DFT results

| compound | system | method | remark | result |
|---|---|---|---|---|
| the reaction ZnBr* → Zn* + Br* on Mo(110) | - | harmonic transition-state theory on optB88-vdW//rev-vdW-DF2 | the same calculation in rev-vdW-DF2 missed its lab check on barriers | log10 kf(200 °C) in s⁻¹ 11.9; log10 kf(300 °C) in s⁻¹ 12.0; log10 kf(400 °C) in s⁻¹ 12.1; 300 °C reverse rate constant per site at unit coverages, log10(k/s⁻¹) 7.2 |
| the reaction Ru(dmbd)* + O* → Ru(CH3C(CH)C(CH2)CH3)* + OH* on Ru(10-15) | dmbd: 2,3-dimethylbutadiene | harmonic transition-state theory on rev-vdW-DF2 | this method missed its lab check on barriers | log10 of the forward rate coefficient in s⁻¹ per surface site at 200 °C, for unit coverages of the reactants -2.0; log10 of the forward rate coefficient in s⁻¹ per surface site at 300 °C, for unit coverages of the reactants 0.7; log10 of the forward rate coefficient in s⁻¹ per surface site at 400 °C, for unit coverages of the reactants 2.6; 300 °C reverse rate constant per site at unit coverages, log10(k/s⁻¹) 2.6 |